Simulation summary

| Crystal | System | Theory | Nearest-neighbour distance dNN of Cr (neighbour: As), charge +1 [Å] | Magnitude of the Cr displacement from its lattice site for defect charge +1 [Å] | Nearest-neighbour distance dNN of Cr (neighbour: As), charge 0 [Å] | Magnitude of the Cr displacement from its lattice site for defect charge 0 [Å] | Nearest-neighbour distance dNN of Cr (neighbour: As), charge -1 [Å] | Magnitude of the Cr displacement from its lattice site for defect charge -1 [Å] |
|---|---|---|---|---|---|---|---|---|
| luzonite-type Ga0.75Al0.25As | chromium replacing gallium, atomically ordered alloy | r2SCAN meta-GGA | 2.43 | 0.01 | 2.45 | 0.13 | 2.48 | 0.01 |